{"formula": "orthorhombic C3H12F3N", "sg": "Pnma, orthorhombic", "xc": "HSE", "calculated smallest direct band-gap energy Eg,dir [eV]": 9.49, "calculated band-gap energy (incl. SOC) [eV]": 9.46}
{"formula": "orthorhombic CuS3Br", "sg": "Pmna, orthorhombic", "xc": "r²SCAN", "electron effective mass me* along the c direction [m₀]": 0.61, "electron mass parallel to the a-axis [m₀]": 0.97, "me* along b [m₀]": 1.4}
{"formula": "MoTeS", "sg": "R3m", "xc": "r²SCAN+rVV10", "me* [m₀]": 0.63}
{"formula": "triclinic C14H13CuN3OS", "sg": "P-1, triclinic", "xc": "r²SCAN+rVV10", "copper site moment [μB]": 0.63, "oxygen site moment [μB]": 0.07}
{"formula": "orthorhombic Ga4Pd5Sr2", "sg": "Fmmm, orthorhombic", "xc": "r²SCAN", "color coordinate L*": 81, "a* value": 1, "b* value": 9, "CIELAB chroma": 9}
{"formula": "BaAg2HfSe4", "sg": "I222", "xc": "HSE", "calculated smallest direct band-gap energy Eg,dir [eV]": 1.84, "calculated band-gap energy (incl. SOC) [eV]": 1.45, "calculated lowest direct energy gap with spin–orbit effects [eV]": 1.84}
{"formula": "monoclinic AuCuNa4P2", "sg": "C2/m, monoclinic", "xc": "r²SCAN", "electron effective mass for density of states calculations [m₀]": 0.40, "conduction band effective density of states Nc at room temperature [per cm³]": 6.3e+18, "energy separation between the two lowest conduction bands [eV]": 0.22, "mh* [m₀]": 0.42, "valence band DOS mass [m₀]": 2.4, "hole effective density of states (Nv) at room temperature [per cm³]": 9.2e+19}
{"formula": "rhombohedral Au2V3Ti3", "sg": "R32, rhombohedral", "xc": "r²SCAN", "E_form [eV atom⁻¹]": -0.28}
{"formula": "YMg4Ga2", "sg": "P42/mnm", "xc": "r²SCAN", "σ_abs/V for a small spherical nanoparticle in water at λ = 400–700 nm [μm²/μm³]": 15, "σ_abs/V for a small spherical nanoparticle in water at λ = 700–1350 nm [μm²/μm³]": 4.5}
{"formula": "hexagonal CaO", "sg": "P63/mmc, hexagonal", "xc": "r²SCAN", "closest Ca–O contact distance [Å]": 2.30}
{"formula": "cubic Pb2Fr2O3", "sg": "I213, cubic", "xc": "r²SCAN+rVV10", "electron effective mass for density of states calculations [m₀]": 1.2, "conduction band effective density of states Nc at room temperature [per cm³]": 3.3e+19, "energy separation between the two lowest conduction bands [eV]": 0.00, "mh* [m₀]": 0.47, "valence band DOS mass [m₀]": 0.44, "hole effective density of states (Nv) at room temperature [per cm³]": 7.3e+18}
{"formula": "C8H6BrNS2", "sg": "P21", "xc": "HSE", "calculated band gap [eV]": 3.76}
{"formula": "Ba2Nd2Cu2Ti2O11", "sg": "P4/mmm", "xc": "r²SCAN+U", "E_form [eV atom⁻¹]": -2.96}
{"formula": "hexagonal NiZr6Sb2", "sg": "P-62m, hexagonal", "xc": "r²SCAN", "E_form [eV atom⁻¹]": -0.65}
{"formula": "tetragonal CrFeTeO6", "sg": "P42nm, tetragonal", "xc": "r²SCAN+U shifted to the HSE06 gap", "refractive index extrapolated to infinite wavelength": 2.15, "electronic dielectric constant": 4.60, "refractive index n (λ = 589 nm)": 2.23, "zero-frequency electronic birefringence Δn(0)": 0.141, "Δn(589 nm)": 0.149, "Abbe no.": 17}
{"formula": "hexagonal SnAgTh", "sg": "P63/mmc, hexagonal", "xc": "r²SCAN", "unscreened plasma energy of the conduction electrons [eV]": 2.82, "minimum unscreened plasma energy over polarizations [eV]": 2.16, "lowest plasmon energy ħω_pl [eV]": 13.52, "solar absorptivity of the opaque material [%]": 46, "visible transmittance T_vis at a film thickness of 10 nm [%]": 24, "width of the photon-energy range with hyperbolic dispersion [eV]": 0.00}
{"formula": "monoclinic Ga2Sr3P4", "sg": "C2/c, monoclinic", "experimental value": "density = 3.931 g/cm³ (monoclinic, single crystal, 200 K, X-ray density)", "xc": "r²SCAN", "shear modulus [GPa]": 31.7, "Young's modulus of elasticity [GPa]": 79.5, "Poisson ratio (ν)": 0.25, "crystal density [g cm⁻³]": 3.89, "bulk modulus [GPa]": 53.4, "AU": 0.53}
{"formula": "tetragonal Au4Ca3Sr", "sg": "P4/mmm, tetragonal", "xc": "r²SCAN", "E_form [eV atom⁻¹]": -0.79}
{"formula": "Ba2PdZn2", "sg": "C2/m", "xc": "r²SCAN", "product of resistivity and electron mean free path along the least favourable axis [×10⁻¹⁶ Ω m²]": 31.0}
{"formula": "RuPtAl2", "sg": "Fm-3m", "xc": "r²SCAN", "D(EF) [per eV per atom]": 0.26}
{"formula": "Cu10MgO2(PO4)6", "sg": "P-1", "xc": "r²SCAN", "net magnetization [μB/atom]": 0.00}
{"formula": "triclinic C9H11N3O3S2", "sg": "P-1, triclinic", "xc": "r²SCAN+rVV10", "cell volume per atom [A^3/atom]": 9.6}
{"formula": "cubic AlMn4Nb", "sg": "F-43m, cubic", "xc": "r²SCAN", "reflectance (λ = 450 nm) [%]": 58, "reflectance (λ = 550 nm) [%]": 61, "reflectance (λ = 633 nm) [%]": 63, "reflectance (λ = 650 nm) [%]": 64}
{"formula": "monoclinic AuPtSb4", "sg": "P21/c, monoclinic", "xc": "r²SCAN", "mean Pt Bader volume [Å^3]": 23.1, "mean Au Bader volume [Å^3]": 23.7, "mean Sb Bader volume [Å^3]": 24.6}
{"formula": "hexagonal Ni12Gd2P7", "sg": "P-6, hexagonal", "xc": "r²SCAN", "magnetisation μ0M [T]": 0.001, "spin polarization P at the Fermi energy [%]": 0.0}
{"formula": "rhombohedral PtSi", "sg": "R-3m, rhombohedral", "xc": "r²SCAN", "product of resistivity and electron mean free path along the least favourable axis [×10⁻¹⁶ Ω m²]": 10.9}
{"formula": "monoclinic Na3CmV2O8", "sg": "P21/c, monoclinic", "xc": "r²SCAN", "highest spin moment in any atom-centred sphere [μB]": 6.37, "E(best non-AM order) − E(best AM order) [meV per magnetic atom]": -1.1}
{"formula": "Cs3NaIrO4", "sg": "C2/c", "xc": "r²SCAN", "effective mass of electrons at an angle of 18° to [101] [m₀]": 9.8, "me* along b [m₀]": 16, "effective mass of electrons at an angle of 8° to [10−1] [m₀]": 26}
{"formula": "tetragonal YFeAs2O8", "sg": "I-4m2, tetragonal", "xc": "r²SCAN+U", "net magnetization [μB/atom]": 0.00}
{"formula": "TlMgScTe3", "sg": "P21/m", "xc": "r²SCAN+rVV10", "calculated lowest direct energy gap with spin–orbit effects [eV]": 1.18}
{"formula": "monoclinic TcSr2LiN4", "sg": "P21/m, monoclinic", "xc": "r²SCAN", "C46 [GPa]": -6.1}
{"formula": "orthorhombic Ru2CaGe2", "sg": "Fddd, orthorhombic", "xc": "r²SCAN", "calculated band gap [eV]": 0.00}